Calculations on wurtzite ZnO with Cd on 8.33% of the cation sites ((0001) film at 0% biaxial strain, one quasi-random Zn44Cd4O48 cell, single domain) with DFT (LDA) (remark: not checked against measurements) yield an elastic constant C11 of 212 GPa, an elastic constant C12 of 136 GPa, an elastic constant C13 of 122 GPa, an elastic constant C33 of 225 GPa and an elastic constant C44 of 35 GPa.
Calculations on Pca2₁ HfO2 with 6.25% Tb on cation sites, compensated by vacancies on 1.56% of O sites (stress-free, one quasi-random Hf30Tb2O63 cell, single domain, axis 1 the long one and 3 along the polarization as counted from fluorite) with DFT-HSE06 (remark: not checked against measurements) yield an elastic constant C11 of 356 GPa, an elastic constant C22 of 399 GPa, an elastic constant C33 of 397 GPa, an elastic constant C23 of 129 GPa, an elastic constant C13 of 105 GPa and an elastic constant C12 of 139 GPa.
Calculations on wurtzite ZnO with 25% Ca on the cation sublattice ((0001) film at +2% biaxial strain, one quasi-random Zn36Ca12O48 cell, single domain) with DFT (LDA) (remark: not checked against measurements) yield an elastic constant C11 of 182 GPa, an elastic constant C12 of 118 GPa, an elastic constant C13 of 102 GPa, an elastic constant C33 of 133 GPa and an elastic constant C44 of 41 GPa.
With r2SCAN+rVV10, we obtain for Si,Ti-codoped polar orthorhombic HfO2 (Pca2₁) with 6.25% Si and 6.25% Ti on the cation sites (stress-free, one quasi-random Hf28Si2Ti2O64 cell, single domain, axis 1 the long one and 3 along the polarization as counted from fluorite) (remark: not checked against measurements; the polar phase is strongly distorted) an elastic constant C11 of 251 GPa, an elastic constant C22 of 401 GPa, an elastic constant C33 of 367 GPa, an elastic constant C23 of 147 GPa, an elastic constant C13 of 59 GPa and an elastic constant C12 of 131 GPa.
Calculations on Al,Mo-codoped polar orthorhombic HfO2 (Pca2₁) with 12.5% Al and 6.25% Mo on the cation sites (stress-free, one quasi-random Hf26Al4Mo2O64 cell, single domain, axis 1 the long one and 3 along the polarization as counted from fluorite) with r2SCAN+rVV10 (remark: not checked against measurements) yield an elastic constant C11 of 252 GPa, an elastic constant C22 of 352 GPa, an elastic constant C33 of 375 GPa, an elastic constant C23 of 116 GPa, an elastic constant C13 of 65 GPa and an elastic constant C12 of 95 GPa.
Calculations on wurtzite GaN with Ca on 8.33% of the cation sites and Nb on 4.17% of the cation sites (stress-free, one quasi-random Ga42Ca4Nb2N48 cell, single domain) with DFT-PBEsol (remark: not checked against measurements) yield an elastic constant C11 of 290 GPa, an elastic constant C12 of 123 GPa, an elastic constant C13 of 104 GPa, an elastic constant C33 of 295 GPa and an elastic constant C44 of 77 GPa.